Simulation summary

r2SCAN+rVV10 with independent particles and HSE06's gap, at long wavelengths run on CsSnF₃ in Pm-3m finished: static birefringence Δn (IPA) = 0.000, independent-particle refractive index in the long-wavelength limit = 1.89
r2SCAN run on MgPoF6 in R-3 finished: static dielectric constant used in the polaron calculation = 6.7
r2SCAN run on BaInAsS in Cmc2₁ finished: ΔEf = -1.28 eV/atom
a learned potential, on a structure that the potential relaxed and DFT didn't run on Ag4ZnTeO6 in P3112 finished: equilibrium volume V0 from ML force field relaxation only (no DFT relaxation) = 13.85 Å³ per atom, energy of formation ΔEf from a machine-learned interatomic potential at the geometry optimized with that potential rather than DFT = -0.759 eV/atom, MLIP energy above competing phases (MLIP-relaxed structure, no DFT relaxation) = 27 meV/atom
r2SCAN run on LuMg₂Zn₄ in I4/mmm finished: crystal density = 6.48 g/cc, signed distance to the hull of all other phases (positive above) = 55 meV/atom, cohesive energy = 2.15 eV/atom, electronic density of states at the Fermi level N(EF) = 0.30 per eV per atom
r2SCAN run on KCu₂Te₂ in I4/mmm finished: r2SCAN square-wire resistivity ρ (w = 8 nm, T = 300 K) = 35.0 μΩ·cm
r2SCAN+rVV10 run on Tl₂HfSe₃ in P2₁/m finished: static εr = 25.9
PBE run on ThPd2 in I4/mmm finished: ΔEf = -0.89 eV/atom
r2SCAN run on KCuTiS₃ in C2/m finished: theoretical Eg = 0.37 eV
r2SCAN+rVV10 run on RbSCN in Ima2 finished: ΔEf = -0.52 eV/atom [expt.: RbSCN (Pbcm): formation enthalpy = -226 kJ/mol (298 K)]
r2SCAN run on KAgO in I4/mmm finished: crystal density = 4.11 g/cc, signed distance to the hull of all other phases (positive above) = -58 meV/atom, cohesive energy = 3.07 eV/atom [expt.: KAgO (tetragonal, I-4): density = 4.04 g/cm³ (X-ray density)]
r2SCAN+rVV10 run on Tb₄CdO₄Cl₆ in P-3m1, temperature: 300 finished: lattice thermal conductivity along the most conductive direction at 300 K (BTE, r2SCAN) = 12.50 W/(m·K), isotope-pure κph at T = 300 K, averaged over directions (BTE, r2SCAN) = 8.62 W/(m·K), relative weight of four-phonon processes in the scattering of heat-conducting phonons at 300 K (r2SCAN Boltzmann transport) = 5 %, thermal-conductivity-weighted median phonon mean free path at 300 K from r2SCAN BTE calculations = 36.0 nm
r2SCAN+rVV10 run on Sr₂PtGaGe₂ in Imm2 finished: crystal density = 6.83 g/cc, signed distance to the hull of all other phases (positive above) = 46 meV/atom, cohesive energy = 4.30 eV/atom, electronic density of states at the Fermi level N(EF) = 0.38 per eV per atom
Boltzmann equation in PET-MAD, on a structure that the potential relaxed and DFT didn't run on NaCo₂AuO₄ in P-6m2, temperature: 300 finished: average phonon thermal conductivity at 300 K from Boltzmann transport with an ML potential = 38.11 W/(m·K), maximum directional lattice thermal conductivity κ_lat at T = 300 K (BTE with MLIP force constants) = 54.25 W/(m·K), smallest eigenvalue of κ_lat (ML potential, phonon BTE, T = 300 K) = 5.85 W/(m·K), ratio of largest to smallest principal lattice thermal conductivity at 300 K from the phonon Boltzmann equation with a machine-learnt potential = 9.28, isotopically pure mean κL at 300 K (MLIP, BTE) = 38.15 W/(m·K), 4ph share of the total scattering rate of heat-carrying phonons at 300 K (phonon BTE with an ML potential) = 6 %
r2SCAN run on Mg2Ti3B2O4 in P-6m2 finished: volume = 9.2 Å³ per atom
r2SCAN run on AgNbO₃ in Pm-3m finished: mh* along the heaviest direction = 1.85 m_0, VB1–VB2 splitting at the VBM = 0.58 eV, closest approach in energy of the next band to the lowest conduction band in the vicinity of the CBM = 0.85 eV, smallest separation ΔE_min to the next band for near-edge hole states = 0.33 eV, n-type Nv*K* = 8.2
r2SCAN run on In₂TiF₆ in P6₃mc finished: ΔEf = -2.87 eV/atom
r2SCAN run on CsBS₂ in I4/mcm finished: high-frequency dielectric constant = 2.97
r2SCAN run on Ru₂Pd₂Be₃Al in P4/mmm finished: crystal density = 8.39 g/cc, cohesive energy = 4.98 eV/atom, electronic density of states at the Fermi level N(EF) = 0.513 per eV per atom
r2SCAN run on BiSbSeS₂ in R3m finished: high-frequency dielectric constant = 14.88
PBEsol, Reuss's bound at 300 K run on SrNdBi6 in Fm-3m finished: Reuss-averaged bulk modulus at 300 K (PBEsol) = 50 GPa
a learned potential, at 300 K with vibrations, on a structure that the potential relaxed and DFT didn't run on Cu₂Ge₃As₄ in I-4m2 finished: vibrationally corrected equilibrium volume at 300 K (machine learning interatomic potential) = 21.35 Å³ per atom
r2SCAN run on LaFeGe₃ in I4mm finished: magnetic moment = 0.23 Bohr magnetons per atom
r2SCAN, of the electrons alone, at long wavelengths run on Sc₂ZrO₅ in P-1 finished: refraction index = 2.128, optical anisotropy Δn = 0.032